First-principles data

DD-PBE0 on HSE06 geometries predicts that the Hf_Mg defect in B1 magnesia (charge 0, spin 1, about C2h symmetry, nucleus: Mg with 6 O at 2.10 to 2.18 Å, 2.95 Å from the atom with the most spin, mean of 2 alike) (remark: the isotropic part lacks core polarization) has an isotropic ²⁵Mg hyperfine coupling a of -1.56 MHz and an axial ²⁵Mg hyperfine coupling b (A∥ = a + 2b) of -0.37 MHz.

G0W0@ωB97X-D3(BJ)//ωB97X-D3(BJ) gives gaseous SnF2Cl2 (name: dichlorodifluorotin) (remark: not checked against measurements) a binding energy of occupied level 8 (counted from the highest, with levels of like energy grouped) of 18.7 eV, a binding energy of occupied level 9 (counted from the highest, with levels of like energy grouped) of 26.3 eV and a binding energy of occupied level 10 (counted from the highest, with levels of like energy grouped) of 36.4 eV.

HSE06 (relaxed in HSE06) + transition-state theory with r²SCAN prefactors predicts that an O vacancy in amorphous In-Zn oxide (In:Zn = 2:1) (168-atom sample no. 7) (remark: a learned potential made the glass; not checked against measurements; corrected for the glass's own relaxation) has a log10 of the diffusivity's Arrhenius prefactor in cm²/s (charge +2, 100 to 400 °C) of -1.7.

r²SCAN with a full core hole predicts that an O atom (neighbours Ga at 1.83 Å (which has 4 O), Ga at 1.89 Å (4 O), In at 2.25 Å (6 O)) in amorphous indium gallium zinc oxide with an atomic ratio of In:Ga:Zn = 1:3:6 (pristine structure from quench run 5, 1 eV line broadening, absolute energy scale set by the measured peak of ZnO) (remark: such values missed their lab check; a learned potential made the glass) has an onset of the O K-edge absorption (where the cross-section reaches 0.25 Mb) of 532.52 eV, a centroid of the O K-edge absorption (over 528 to 548 eV) of 538.54 eV, a peak energy of the O K-edge absorption (1st of 2 peaks) of 534.3 eV and a peak energy of the O K-edge absorption (2nd of 2 peaks) of 545.5 eV.